DFT results

When a freestanding sheet of Mo3WSe8 is calculated with WC (remark: doubtful: it includes the strain energy of another functional's geometry), the mixing energy relative to isostructural MoSe2 and WSe2 sheets is -0.949 meV/atom.